Simulation summary

regular Si-Si bond site with oxygen added near the interface between SiO2 and a (001)-oriented Si substrate (model 3), depth in Si = 1.6 Å, relative to interface 1 by TASK (remark: one site in one model; shallow levels aren't counted) => stable charge across the gap of Si 0.00 e